Calculated properties

According to HISS, F on O's site next to a vacancy of O in monoclinic HfO2 (P21/c) (on the O site with 3 Hf neighbours at a mean 2.08 Å and the O site with 3 Hf neighbours at a mean 2.08 Å, net spin 0 μB at charge +3 and 1 μB at charge +2) (remark: the pair isn't bound at some charges; such values missed their lab check) has a FWHM at 0 K of the luminescence from electron capture by a centre of charge +3 of 0.52 eV.